- CsCoBr$_3$ (space group #194): r²SCAN formation energy -1.36 eV/atom
- Y$_2$NiPdSn (space group #44): r²SCAN formation energy -0.79 eV/atom
- BaGe$_6$ (space group #63): HSE formation energy -0.15 eV/atom
- Ti$_2$FeCu$_9$ (space group #123): r²SCAN (remark: doubtful) formation energy 0.14 eV/atom
- PtTeSe (space group #164): MACE-MPA-0 (machine-learned potential) (remark: doubtful: it includes the strain energy of another functional's geometry) formation energy -0.38 eV/atom
- Mg3Hg2Se5 (space group I-4m2): DFT-LDA (remark: doubtful: it includes the strain energy of another functional's geometry) formation energy -0.84 eV/atom
- IrCo$_2$GeSi$_2$ (space group #38): PET-OMat-S (machine-learned potential) formation energy -0.23 eV/atom
- MoRu2Co (space group Pmm2): SOGGA formation energy 0.00 eV/atom
- Mn$_2$Rh$_3$Bi (space group #164): r²SCAN formation energy -0.31 eV/atom
- HNiSe$_2$ (space group #31): rev-vdW-DF2 formation energy -0.15 eV/atom
- Bi$_3$SbS$_3$ (space group #11): PET-OMAD-S (machine-learned potential) formation energy -0.21 eV/atom
- Mn$_5$NiCo$_6$ (space group #65): GGA-PBEsol formation energy 0.06 eV/atom
- TiAg$_6$Al$_6$ (space group #71): PET-OMat-S (machine-learned potential) formation energy -0.02 eV/atom
- ScNbN$_2$ (space group #164): DFT-LDA (remark: doubtful: it includes the strain energy of another functional's geometry) formation energy -1.85 eV/atom
- KInO2 (space group R-3m): HSE formation energy -1.34 eV/atom
- Ge$_3$SiC$_4$ (space group #187): RPA@r2SCAN formation energy 0.62 eV/atom
- Y$_2$Co$_5$P$_2$ (space group #123): TM (remark: doubtful: it includes the strain energy of another functional's geometry) formation energy -0.56 eV/atom
- Ta3Zr2CN4 (space group P3m1): r²SCAN formation energy -1.16 eV/atom
- PbMgS$_2$ (space group #122): HSE formation energy -0.91 eV/atom
- InGaAlN$_3$ (space group #24): MACE-MPA-0 (machine-learned potential) (remark: doubtful: a label or description may not fit the structure that was computed) formation energy -0.61 eV/atom
- Hf$_4$MgGaN$_2$ (space group #187): WC (remark: doubtful: it includes the strain energy of another functional's geometry) formation energy -1.20 eV/atom
- SrPt$_2$P$_2$ (space group #139): WC (remark: doubtful: it includes the strain energy of another functional's geometry) formation energy -0.77 eV/atom
- ZrPt$_2$SSe$_5$ (space group #156): rev-vdW-DF2 formation energy -0.71 eV/atom
- Pd$_6$PbSb (space group #123): GGA-PBEsol formation energy -0.35 eV/atom
- Mg$_2$ZnCdSeTe$_3$ (space group #6): HSE formation energy -0.87 eV/atom
- KAgZn$_2$F$_6$ (space group #123): HSE formation energy -2.31 eV/atom
- Cr$_3$Fe (space group #223): r²SCAN (remark: doubtful) formation energy 0.41 eV/atom
- TaW$_3$S$_5$Se$_3$ (space group #8): r2SCAN+D3(BJ) formation energy -0.91 eV/atom
- GaAl$_2$BN$_4$ (space group #10): GGA-PBEsol formation energy -0.48 eV/atom
- MnAu$_2$Ga (space group #225): AM05 (remark: doubtful: it includes the strain energy of another functional's geometry) formation energy -0.06 eV/atom
- Cs2CuRhF6 (space group Fm-3m): r²SCAN formation energy -2.26 eV/atom
- Mg$_5$Pt$_6$Al (space group #71): r²SCAN formation energy -0.96 eV/atom